First-principles data

According to rev-vdW-DF2, Au₅SnAs₂ (space group Immm) has an electronic DOS in a window of about ±0.4 eV centered on the Fermi energy of 0.388 states/eV per atom.